Computed values

| compound | symmetry | method | result | experiment |
|---|---|---|---|---|
| MnSrGe2O6 | C2/c, no. 15 | r2SCAN+U | ratio of bulk modulus to shear modulus 2.09; longitudinal wave velocity 5.85 km/s; transverse wave speed c_T 3.16 km/s; mean sound velocity v_m 3.53 km/s; Debye characteristic temperature 446 K; minimum lattice contribution to the thermal conductivity 1.2 W/(m·K) | - |
| dicobalt boride | Fddd, no. 70 | r²SCAN | μ_0M 1.24 T; spin polarization at the Fermi level -59 % | Co2B (I4/mcm): saturation moment per atom = 0.507 μB (printed per 3d atom) |
| C22H10F6 | P2_1/c, no. 14 | r2SCAN+rVV10 | formation energy per atom -0.3 eV per atom | - |
| C16H8N6 | P2_1/c, no. 14 | HSE | calculated min. direct gap 3.02 eV; calculated band gap including spin-orbit coupling 3.02 eV | - |
| InMnBi2O6 | P1, no. 1 | r2SCAN+U | electric field gradient V_zz at Mn -1.83 ×10²¹ V/m²; manganese electric field gradient (EFG) asymmetry parameter 0.29; magnitude of e²qQ/h at the Mn site 14.6 MHz; highest-frequency Mn NQR line 4.30 MHz; electric field gradient V_zz at In -5.72 ×10²¹ V/m²; indium electric field gradient (EFG) asymmetry parameter 0.62 | - |
| C18H8N2 | P2_1/c, no. 14 | r2SCAN+rVV10 shifted to the HSE06 gap | calculated E_onset − E_g 0.01 eV; optical absorption edge at 10 μm⁻¹ (direct transitions only) 2.68 eV; direct-transition absorption coefficient α(589 nm) 0.00 per μm; photovoltaic efficiency limit of a 0.5 μm film from direct optical transitions 9.2 % | - |
| VNbO4 | C2/c, no. 15 | r2SCAN+U | stiffness coefficient c46 -10.6 GPa | - |
| Pu3ScK4O8 | R-3m, no. 166 | r²SCAN | minimum Sc–O interatomic distance 2.21 Å; minimum Pu–O interatomic distance 2.36 Å; minimum K–O interatomic distance 2.75 Å | - |